Q: What does B3LYP give for Sr₆AlInN₆ (space group P-6) (remark: doubtful: it includes the strain energy of another functional's geometry)?
A: The alloy formation enthalpy from the P63/m parent compounds Sr₃AlN₃ and Sr₃InN₃ is 5.293 meV/atom.